{"formula": "AlNi4U", "sg": "F-43m, No. 216", "case": "(001) biaxial strain, ε = +1%", "xc": "LDA+SOC", "volume [A^3/atom]": 13}